DFT results

## diamond cubic elemental silicon (Fd3̄m), Alᵢ defect, most stable geometry for each charge state
DFT-HSE06 results
one third of the trace of the isotropic elastic dipole tensor, Tr(P)/3, in the +1 charge state with the Fermi energy at the valence-band edge (positive if the defect expands the lattice): 7.7 eV

## α-tantalum metal, In_Ta defect
DFT-PBEsol results
remark: this method missed its lab check
principal value of the isotropic elastic dipole tensor, P (positive = expansive): 3.7 eV

## cubic titanium monocarbide, Cd_Ti defect
DFT-r2SCAN results
remark: not checked against measurements
principal value of the isotropic elastic dipole tensor, P (positive = expansive): 11.5 eV

## B2 nickel monoaluminide (Pm3̄m), Pd_Ni defect
DFT-r2SCAN results
remark: not checked against measurements
principal value of the isotropic elastic dipole tensor, P (positive = expansive): 5.9 eV

## cubic aluminium (Al) (Fm3̄m), Mg_Al defect
DFT-PBEsol results
remark: this method missed its lab check
principal value of the isotropic elastic dipole tensor, P (positive = expansive): 2.5 eV

## fluorite-type cobalt disilicide (Fm3̄m), Ru_Co defect
DFT-r2SCAN results
remark: not checked against measurements
principal value of the isotropic elastic dipole tensor, P (positive = expansive): 8.8 eV

## cubic platinum (Pt) (Fm3̄m), Cu_Pt defect
DFT-PBEsol results
remark: this method missed its lab check
principal value of the isotropic elastic dipole tensor, P (positive = expansive): -5.7 eV

## rock-salt magnesia, Sn_Mg defect, most stable geometry for each charge state
DFT-r2SCAN results
remark: not checked against measurements
one third of the trace of the isotropic elastic dipole tensor, Tr(P)/3, in the +2 charge state with the Fermi energy at the valence-band edge (positive if the defect expands the lattice): 9.2 eV

## fcc copper, v_Cu-Ge_Cu associate, lowest-energy structure on the migration pathway
DFT-PBEsol results
remark: a rival form or path lies close; this method missed its lab check
principal value of the isotropic elastic dipole tensor, P (positive = expansive): -1.1 eV

## B2 ruthenium monoaluminide (Pm3̄m), Be_Ru defect
RPBE results
remark: not checked against measurements
principal value of the isotropic elastic dipole tensor, P (positive = expansive): -2.0 eV

## zinc-blende gallium(III) arsenide, Li_Ga defect, most stable geometry for each charge state
DD-r2SCAN results
one third of the trace of the isotropic elastic dipole tensor, Tr(P)/3, in the -2 charge state with the Fermi energy at the valence-band edge (positive if the defect expands the lattice): 0.1 eV

## zinc-blende SiGe (F-43m), Cd on Si's site, an ordered alloy, in its lowest form at each charge
DFT-r2SCAN results
remark: not checked against measurements
one third of the trace of the isotropic elastic dipole tensor, Tr(P)/3, in the -2 charge state with the Fermi energy at the valence-band edge (positive if the defect expands the lattice): 6.1 eV

## Au (Fm-3m), Hf on Au's site
DFT-r2SCAN results
remark: the same calculation in PBEsol missed its lab check
principal value of the isotropic elastic dipole tensor, P (positive = expansive): 2.5 eV

## cubic zinc(II) sulfide, Oᵢ defect, lowest-energy structure on the migration pathway
DFT-r2SCAN results
remark: not checked against measurements
one third of the trace of the isotropic elastic dipole tensor, Tr(P)/3, in the -2 charge state with the Fermi energy at the valence-band edge (positive if the defect expands the lattice): 5.4 eV

## cubic carbon (C) (Fd3̄m), Co_C defect, most stable geometry for each charge state
DFT-r2SCAN results
one third of the trace of the isotropic elastic dipole tensor, Tr(P)/3, in the +1 charge state with the Fermi energy at the valence-band edge (positive if the defect expands the lattice): 21.0 eV

## diamond-cubic germanium (Fd3̄m), Sn_Ge defect, most stable geometry for each charge state
DD-r2SCAN results
one third of the trace of the isotropic elastic dipole tensor, Tr(P)/3, in the 0 charge state (positive if the defect expands the lattice): 5.0 eV